Simulation summary

rev-vdW-DF2 predicts that HCOO adsorbed on Ir(211) with an F precoverage of 12.8 nm⁻² (1.09 nm² cell) has a net Bader charge of the adsorbate of -0.32 e, a ΔΦ_ads of -0.49 eV and a highest unscaled harmonic adsorbate frequency ω_max of 2999 1/cm.